Computed values

Al2CrTa3C2 in P3m1, Al_Ta (q = 0) center (site 3 of 3), 32-atom supercell, referenced to the pure elements
functional: DFT-PBEsol
energy of formation: 1.6 eV

NbHf4C5 in C2/m, Ti_Hf center (site 1 of 2), site fraction 1/12
functional: r²SCAN+SOC
DOS near EF (about ±0.4 eV): 0.200 states/eV per atom

PdNi7Ge4 in Pm
functional: SOGGA
DOS near EF (about ±0.4 eV): 0.466 states/eV per atom

MoV3 in Fm-3m, v_V (q = 0) center (next to 8 V), 32-site supercell
functional: DFT-PBEsol
DOS near EF (about ±0.4 eV): 1.327 states/eV per atom

WMoCu2O7 in P-1
functional: DFT-r2SCAN
electron band mass: 3.31 mₑ

SnBa3N in P6_3/mmc, (11-20) surface plane, slab thickness = 7.6 Å
functional: rev-vdW-DF2
work function: 2.3 eV

PtV3Zr2 in P6_3/mmc
functional: vdW-DF3-opt1
remark: doubtful: it includes the strain energy of another functional's geometry
formation energy: -0.4 eV atom⁻¹

Co8Mo in I4/mmm, (001) surface plane, slab thickness = 5.2 Å
functional: DFT-r2SCAN
remark: doubtful
magnetic moment per atom: 1.4 μ_B/atom

Ag, (311) slab, thickness ≈ 10 Å, Pd substituted for the outermost Ag
functional: DFT-HSE06
remark: doubtful
work function: 4.6 eV

NbTaHfC3 in P3m1, B_C center (site 5 of 6), site fraction 1/24
functional: DFT-r2SCAN
energy of substitution: 0.5 eV

MoWNbS6 in P3m1, Sb_S center (site 1 of 6), site fraction 1/24
functional: rVV10
DOS near EF (about ±0.4 eV): 0.252 states/eV per atom

Ge3Si3C4 in Imm2, P substituting for Ge (site 1 of 3), 1 in 15
functional: DFT-PBEsol
remark: doubtful: it relaxed to a cell whose proportions differ from the given one's by over 8%
energy of substitution: 0.7 eV

Ni3ZnC in Pm-3m, Li substituting for Zn, 1 in 8
functional: PET-OMAD-S (machine-learned potential)
energy of substitution: -0.1 eV

TaHfGe in I4/mmm, (001) surface plane, slab thickness = 14.6 Å
functional: DFT-r2SCAN
DOS near EF (about ±0.2 eV): 0.470 states/eV per atom

Mo3RbSe3 in P6_3/m, (0001) surface plane, slab thickness = 4.5 Å
functional: SevenNet-l3i5 (machine-learned potential)
surface energy: 0.6 J/m2

Bi3Mg4 in I-43d, Mg_Bi (q = 0) center, 28-site supercell
functional: DFT (LDA)
DOS near EF (about ±0.4 eV): 0.353 states/eV per atom